Simulation summary

Cu1 Pd4 Sn3 Sr2 in P-4m2 by DFT (r2SCAN) -> ε″ (interband, 3 eV) 6.5, ε″ (interband, 5 eV) 5.1
Pr5B2C5 in P4/ncc by DFT (r2SCAN) -> ε″ (interband, 3 eV) 6.2, ε″ (interband, 5 eV) 7.7
Ga3 Pd12 Sn1 in P4/mmm by DFT (r2SCAN) -> ε″ (interband, 3 eV) 13, ε″ (interband, 5 eV) 5.3
Ir2 Sn3 Ti3 in P-62m by DFT (r2SCAN) -> ε″ (interband, 0.5 eV) 51, ε″ (interband, 0.75 eV) 46, ε″ (interband, 1 eV) 31, ε″ (interband, 1.25 eV) 30, ε″ (interband, 1.5 eV) 31, ε″ (interband, 2 eV) 30
TiCoRhAl in F-43m by DFT (r2SCAN) -> ε″ (interband, 0.5 eV) 34, ε″ (interband, 0.75 eV) 22, ε″ (interband, 1 eV) 15, ε″ (interband, 1.25 eV) 13, ε″ (interband, 1.5 eV) 16, ε″ (interband, 2 eV) 17
Mg4In7Ga in P-1 by DFT (r2SCAN) -> ε″ (interband, 0.5 eV) 236, ε″ (interband, 0.75 eV) 142, ε″ (interband, 1 eV) 82, ε″ (interband, 1.25 eV) 53, ε″ (interband, 1.5 eV) 40, ε″ (interband, 2 eV) 18
In8Ga3Sn4 in P-4m2 by DFT (r2SCAN) -> ε″ (interband, 0.5 eV) 311, ε″ (interband, 0.75 eV) 162, ε″ (interband, 1 eV) 90, ε″ (interband, 1.25 eV) 55, ε″ (interband, 1.5 eV) 37, ε″ (interband, 2 eV) 20
Ta2MnCo3 in R-3m by DFT (r2SCAN) -> ε″ (interband, 3 eV) 21, ε″ (interband, 5 eV) 10
Ba1 In11 Mg1 in C2/m by DFT (r2SCAN) -> ε″ (interband, 0.5 eV) 151, ε″ (interband, 0.75 eV) 114, ε″ (interband, 1 eV) 91, ε″ (interband, 1.25 eV) 59, ε″ (interband, 1.5 eV) 41, ε″ (interband, 2 eV) 23
BaNi9As5 in P63/mmc by DFT (r2SCAN) -> ε″ (interband, 0.5 eV) 46, ε″ (interband, 0.75 eV) 32, ε″ (interband, 1 eV) 23, ε″ (interband, 1.25 eV) 24, ε″ (interband, 1.5 eV) 24, ε″ (interband, 2 eV) 17
Mg2 Pd2 Pt3 in C2/m by DFT (r2SCAN) -> ε″ (interband, 3 eV) 12, ε″ (interband, 5 eV) 5.4
Nb3AlC in Cmcm by DFT (r2SCAN) -> ε″ (interband, 3 eV) 16, ε″ (interband, 5 eV) 10
Pt1 Y1 Zn3 in P21/m by DFT (r2SCAN) -> ε″ (interband, 0.5 eV) 79, ε″ (interband, 0.75 eV) 52, ε″ (interband, 1 eV) 43, ε″ (interband, 1.25 eV) 34, ε″ (interband, 1.5 eV) 26, ε″ (interband, 2 eV) 22
ZrVP in P4/nmm by DFT (r2SCAN) -> ε″ (interband, 0.5 eV) 57, ε″ (interband, 0.75 eV) 36, ε″ (interband, 1 eV) 28, ε″ (interband, 1.25 eV) 29, ε″ (interband, 1.5 eV) 30, ε″ (interband, 2 eV) 23
Au2 In1 Sn1 in Pm by DFT (r2SCAN) -> ε″ (interband, 3 eV) 7.5, ε″ (interband, 5 eV) 3.8
Si4 Ti2 W3 in P21/c by DFT (r2SCAN) -> ε″ (interband, 3 eV) 13, ε″ (interband, 5 eV) 10
ScPd5Cu2 in Pbam by DFT (r2SCAN) -> ε″ (interband, 3 eV) 13, ε″ (interband, 5 eV) 6.7
Al2 Pd1 Ta1 in P4/mmm by DFT (r2SCAN) -> ε″ (interband, 0.5 eV) 31, ε″ (interband, 0.75 eV) 31, ε″ (interband, 1 eV) 30, ε″ (interband, 1.25 eV) 30, ε″ (interband, 1.5 eV) 28, ε″ (interband, 2 eV) 21
MgTi3 in P-6m2 by DFT (r2SCAN) -> ε″ (interband, 0.5 eV) 53, ε″ (interband, 0.75 eV) 57, ε″ (interband, 1 eV) 51, ε″ (interband, 1.25 eV) 39, ε″ (interband, 1.5 eV) 32, ε″ (interband, 2 eV) 19
Ga1 Si3 Ti2 in Amm2 by DFT (r2SCAN) -> ε″ (interband, 0.5 eV) 46, ε″ (interband, 0.75 eV) 30, ε″ (interband, 1 eV) 22, ε″ (interband, 1.25 eV) 24, ε″ (interband, 1.5 eV) 23, ε″ (interband, 2 eV) 21
Ag2 Sc1 Se6 Sn3 in C2/m by DFT (r2SCAN) -> ε″ (interband, 3 eV) 18, ε″ (interband, 5 eV) 8.7
Ge2 La2 Te1 in R-3m by r2SCAN+rVV10 -> ε″ (interband, 0.5 eV) 41, ε″ (interband, 0.75 eV) 34, ε″ (interband, 1 eV) 21, ε″ (interband, 1.25 eV) 17, ε″ (interband, 1.5 eV) 19, ε″ (interband, 2 eV) 12
La5 Pt1 Se4 in I4/mmm by r2SCAN+rVV10 -> ε″ (interband, 0.5 eV) 56, ε″ (interband, 0.75 eV) 27, ε″ (interband, 1 eV) 14, ε″ (interband, 1.25 eV) 9.0, ε″ (interband, 1.5 eV) 5.9, ε″ (interband, 2 eV) 3.0
C3 Ti2 V2 in C2/m by DFT (r2SCAN) -> ε″ (interband, 3 eV) 14, ε″ (interband, 5 eV) 11